First-principles data

rev-vdW-DF2 predicts that SiH$_3$Cl at Ni-terminated Ni$_2$Si(100) (δ phase, b < a < c axis convention) precovered by 2.9 CH$_2$CHCH$_2$ per nm² (surface cell area 1.05 nm²) (remark: the layer rearranges into a higher form than its reference, and a lower one may exist) has a minimum adsorbate–surface Si–Ni distance of 2.30 angstrom, a minimum adsorbate–surface H–Ni distance of 1.53 angstrom, a longest Si–H bond in the adsorbed species of 1.80 angstrom and a Si–Cl bond length in the adsorbate of 2.14 angstrom.